DFT results

formula & symmetry & theory & result \\
\hline
PtNiGeSi & Pmn21 & PET-OMat-S (machine-learned potential) & shear modulus (Hill average) 51.45 GPa; Young's modulus (Hill average) 138.2 GPa \\
Ga$_2$In$_6$SbAs$_7$ & No. 38 & PET-OMat-S+D3(BJ) (machine-learned potential) & shear modulus (Hill average) 26.17 GPa; Young's modulus (Hill average) 67.62 GPa; highest zone-centre vibration of the computed cell 235.8 cm⁻¹; energy of mixing from GaIn3As4 and GaIn3Sb4 in the Pmm2 structure 3.203 meV/atom \\
Al$_3$InN$_4$ & No. 65 & SevenNet-l3i5 (machine-learned potential) & shear modulus (Hill average) 103.2 GPa; Young's modulus (Hill average) 270.6 GPa \\
TaNbMo$_2$As$_8$ & No. 1 & PET-OMAD-S (machine-learned potential) & shear modulus (Hill average) 79.54 GPa; Young's modulus (Hill average) 199.8 GPa; highest zone-centre vibration of the computed cell 278.6 cm⁻¹; energy of mixing from NbMoAs4 and TaMoAs4 in the Cm structure -0.196 meV/atom; Poisson's ratio (Hill average) 0.256; longitudinal speed of sound in a polycrystal 5.311 km/s \\
CdHg4S5 & I-4m2 & MACE-MPA-0 (machine-learned potential) & shear modulus (Hill average) 14.98 GPa; Young's modulus (Hill average) 40.77 GPa; elastic constant C11 75.74 GPa; elastic constant C12 27.55 GPa; elastic constant C13 43.91 GPa; elastic constant C33 58.19 GPa \\
CoIr$_2$Al$_3$ & No. 164 & MACE-MPA-0 (machine-learned potential) & shear modulus (Hill average) 103.7 GPa; Young's modulus (Hill average) 269.9 GPa; highest zone-centre vibration of the computed cell 328.6 cm⁻¹; energy of mixing from CoAl and IrAl in the Pm-3m structure 8.072 meV/atom; Poisson's ratio (Hill average) 0.302; longitudinal speed of sound in a polycrystal 5.754 km/s \\
BaSrScTaO$_6$ & No. 216 & SevenNet-l3i5 (machine-learned potential) & shear modulus (Hill average) 86.59 GPa; Young's modulus (Hill average) 217.7 GPa; highest zone-centre vibration of the computed cell 805.7 cm⁻¹; Poisson's ratio (Hill average) 0.257; longitudinal speed of sound in a polycrystal 6.394 km/s; transverse speed of sound in a polycrystal 3.657 km/s \\
Zr$_6$C$_5$N & No. 162 & MACE-MPA-0 (machine-learned potential) & shear modulus (Hill average) 143.1 GPa; Young's modulus (Hill average) 355.0 GPa; highest zone-centre vibration of the computed cell 656.5 cm⁻¹; energy of mixing from ZrN and ZrC in the P63/mmc structure -26.04 meV/atom \\
Ge$_2$SSe & No. 11 & rVV10 & shear modulus (Hill average) 16.77 GPa; Young's modulus (Hill average) 42.42 GPa; Poisson's ratio (Hill average) 0.265; hole mass (harmonic mean over directions) 0.561 m_e \\
WMoSi$_4$ & No. 12 & PET-OMat-S (machine-learned potential) & shear modulus (Hill average) 160.3 GPa; Young's modulus (Hill average) 382.9 GPa \\
In$_2$GaSb$_3$ & No. 156 & PET-OMat-S (machine-learned potential) & shear modulus (Hill average) 18.78 GPa; Young's modulus (Hill average) 48.29 GPa; elastic constant C11 66.20 GPa; elastic constant C12 25.61 GPa; elastic constant C13 20.00 GPa; elastic constant C33 74.39 GPa \\
WSiC$_2$ & No. 186 & PET-OMat-S (machine-learned potential) & shear modulus (Hill average) 82.66 GPa; Young's modulus (Hill average) 220.2 GPa; elastic constant C11 325.9 GPa; elastic constant C12 189.1 GPa; elastic constant C13 119.0 GPa; elastic constant C33 464.7 GPa \\
CdZnAl2Ga2O8 & C2/m & MACE-MPA-0 (machine-learned potential) & shear modulus (Hill average) 75.53 GPa; Young's modulus (Hill average) 198.5 GPa; highest zone-centre vibration of the computed cell 687.6 cm⁻¹; energy of mixing from CdZnGa4O8 and CdZnAl4O8 in the C2/m structure 11.58 meV/atom \\
L10 PdAu & P4/mmm & EAM (force field) & shear modulus (Hill average) 37.72 GPa; Young's modulus (Hill average) 105.7 GPa; energy of mixing from Pd and Au in the Fm-3m structure -38.91 meV/atom; Poisson's ratio (Hill average) 0.401; longitudinal speed of sound in a polycrystal 3.782 km/s; transverse speed of sound in a polycrystal 1.540 km/s \\
CdGePAs & R3m & SevenNet-l3i5 (machine-learned potential) & shear modulus (Hill average) 16.61 GPa; Young's modulus (Hill average) 44.46 GPa; elastic constant C11 69.70 GPa; elastic constant C12 40.28 GPa; elastic constant C13 27.06 GPa; elastic constant C33 84.33 GPa \\
K$_3$NaH$_4$ & No. 221 & PET-OMAD-S (machine-learned potential) & shear modulus (Hill average) 11.72 GPa; Young's modulus (Hill average) 27.55 GPa; Poisson's ratio (Hill average) 0.175; longitudinal speed of sound in a polycrystal 4.480 km/s; transverse speed of sound in a polycrystal 2.811 km/s; elastic Debye temperature 338.4 K \\